Calculations on a C atom (in C2H5S; bonded to 2 H, C and S) of reacted EtSH (split into C2H5S (on Co) and H (on Co)) on uncovered (0001) face of cobalt (coverage 1.19 per nm²) with r²SCAN ΔSCF on r²SCAN+rVV10 geometries (remark: not checked against measurements; other products may be lower) yield a core-level C 1s binding-energy shift (relative to C bonded to 2 H, C and S in gaseous EtSH, after adding the adsorbate-free surface's work function) of -1.63 eV, an initial-state part of the C 1s shift (relative to C bonded to 2 H, C and S in gaseous EtSH, after adding the adsorbate-free surface's work function) of 1.27 eV and a final-state (screening) part of the C 1s shift (relative to C bonded to 2 H, C and S in gaseous EtSH, after adding the adsorbate-free surface's work function) of -2.90 eV.

With r²SCAN+rVV10, we obtain for the reaction Hf* + 4 F* + 3 Hhfac(g) → Hf vacancy + HfF(hfac)3(g) + 3 HF(g) at a top Hf atom (originally bonded to 6 F) on (100) surface of HfF₄ (1.52 nm² cell) (remark: this method missed its lab check on which materials etch) an overall reaction energy per atom removed of 3.04 eV.

Calculations on intact adsorbed H2Se on uncovered (111) face of copper (coverage 1.14 per nm²) with r²SCAN on r²SCAN+rVV10 geometries yield a work function with the adsorbate of 4.14 eV.

With RPBE//rev-vdW-DF2, we obtain for OSiO(ads) → SiO(ads) + O(ads) on Al-terminated RuAl(100) an activation barrier from the adsorbed reactant of 1.42 eV.

Calculations on the removal of one surface atom as ZnF2(g) on rearranged OH-terminated amorphous InGaZnO₄ with 1.7 OH/nm² replaced by F (1.16 nm² cell) with HSE06//r²SCAN+rVV10 (remark: not checked against measurements; an upper bound; one patch of a glass that a learned potential made) yield a removal energy (at the easiest site found, with any ligands taken from the surface) of 4.26 eV.

With DFT-PBEsol, we obtain for a 3-atom Ta cluster on Ti(0001) (lowest form found, unreacted with the surface) (remark: the same calculation in r2SCAN+rVV10 missed its lab check; includes a change of the slab's own moment; the program warned about an electronic state; the slab's magnetism may be an artefact) an energy to detach one atom as an isolated adatom of 1.95 eV.

Calculations on the reaction Cl* + SiMe3* → SiMe3Cl (ligand's removal by a reducing agent's fragment; following SiMe3Cl → SiMe3* + Cl*; the grafted Si is bonded to three W of the surface) on bare W(110) (1.13 nm² cell) with r²SCAN+rVV10 (remark: not checked against measurements) yield a reaction energy (to the separated products) of 2.62 eV, a reaction energy (to the adsorbed products, before desorption) of 1.91 eV and a desorption energy of the gaseous product of 0.71 eV.

With RPBE on rescaled r²SCAN geometries, we obtain for a free-standing [111] NW (diameter 0.44 nm) of AlIr (Pm-3m, No. 221) (6 atoms per repeat, as Al3Ir3) (remark: not checked against measurements) an excess energy over the bulk crystal (0 K) of 1.728 eV/atom and an excess energy per nominal surface area (0 K) of 2.24 J/m².